Calculated properties

AlCuSc$_{2}$ (Amm2) by r2SCAN → L* 76, CIELAB red-green coordinate a* 5, b* value 12, CIE 1976 a,b chroma 13
GaNiSm (Pnma) by r2SCAN → L* 78, CIELAB red-green coordinate a* 2, b* value 8, CIE 1976 a,b chroma 8
Hf3TaNi2 (Fmm2) by r2SCAN → L* 82, CIELAB red-green coordinate a* 0.00, b* value 6, CIE 1976 a,b chroma 6
HoPd2Ge2 (I4/mmm) by r2SCAN → L* 74, CIELAB red-green coordinate a* 7, b* value 8, CIE 1976 a,b chroma 11